BaMn$_4$O$_8$ (space group I4/m, tetragonal); r2SCAN; nearest neighbours (Mn–O): 1.86 Å; nearest neighbours (Ba–O): 2.82 Å
N$_3$Sc$_4$ (space group R$\bar{3}$m, rhombohedral); r2SCAN; nearest neighbours (Sc–N): 2.16 Å
Ge$_2$S$_5$Sb$_2$ (space group P$\bar{3}$m1, trigonal); r2SCAN+rVV10; nearest neighbours (Ge–S): 2.48 Å; nearest neighbours (Sb–S): 2.65 Å
Mn$_3$O$_8$Zn$_3$ (space group C2/m, monoclinic); r2SCAN; nearest neighbours (Mn–O): 1.90 Å; nearest neighbours (Zn–O): 1.95 Å
O$_9$Te$_4$ (space group R$\bar{3}$, rhombohedral); r2SCAN+rVV10; nearest neighbours (Te–O): 1.90 Å
Ag$_2$Ga$_2$STe$_3$ (space group C2, monoclinic); r2SCAN+rVV10; nearest neighbours (Ga–S): 2.32 Å; nearest neighbours (Ag–S): 2.52 Å; nearest neighbours (Ga–Te): 2.61 Å
LaCrTeO6 (space group P-31c); r2SCAN+U; nearest neighbours (Te–O): 1.93 Å; nearest neighbours (Cr–O): 1.99 Å; nearest neighbours (La–O): 2.45 Å
MgSeO$_3$·2H$_2$O (space group P2$_1$/c, monoclinic); r2SCAN; nearest neighbours (H–O): 0.97 Å; nearest neighbours (Se–O): 1.69 Å; nearest neighbours (Mg–O): 2.02 Å
Ba$_3$InZn (space group Cmcm, orthorhombic); r2SCAN+rVV10; nearest neighbours (Ba–Zn): 3.50 Å; nearest neighbours (Ba–In): 3.51 Å
Ta4N5 (space group I4/m); r2SCAN; nearest neighbours (Ta–N): 2.07 Å
ordered Ba$_{0.25}$Ca$_{0.75}$I$_2$ (space group R$\bar{3}$m, rhombohedral); r2SCAN+rVV10; nearest neighbours (Ca–I): 3.14 Å; nearest neighbours (Ba–I): 3.39 Å
beta-iron sesquioxide; r2SCAN+U; nearest neighbours (Fe–O): 1.97 Å
CuGaSr$_2$ (space group R3m, rhombohedral); r2SCAN+rVV10; nearest neighbours (Cu–Ga): 2.52 Å; nearest neighbours (Sr–Cu): 3.23 Å; nearest neighbours (Sr–Ga): 3.23 Å
PoSe$_6$Sn$_2$ (space group C2/m, monoclinic); r2SCAN+rVV10; nearest neighbours (Sn–Se): 2.71 Å; nearest neighbours (Po–Se): 2.86 Å
double perovskite Ca$_2$CrO$_6$Sb; r2SCAN+U; nearest neighbours (Sb–O): 1.98 Å; nearest neighbours (Cr–O): 2.00 Å; nearest neighbours (Ca–O): 2.32 Å
C$_2$CaO$_6$Zn (space group R$\bar{3}$, rhombohedral); r2SCAN; nearest neighbours (C–O): 1.29 Å; nearest neighbours (Zn–O): 2.10 Å; nearest neighbours (Ca–O): 2.36 Å